Calculated properties

Within r2SCAN+rVV10, the reaction Si(SiH3)4(g) → Si(SiH3)3* + SiH3* (dissociative adsorption; Si(SiH3)3 goes to the Ge adatom and SiH3 to the Ge rest atom) at an adatom and the nearest rest atom (bare Ge and bare Ge) on bare Ge(111)-(2×2) surface with adatoms (A = 1.66 nm² per surface cell) is found to have a TS bond distance Si-Ge, shorter of the two bonds formed in the reaction of 2.73 Å, a TS bond distance Si-Ge, longer of the two bonds formed in the reaction of 2.74 Å, a TS bond length of the Si–Si bond that is cleaved of 2.57 Å and a lower bound on ν‡ (imaginary mode, absolute value) of 127 1/cm.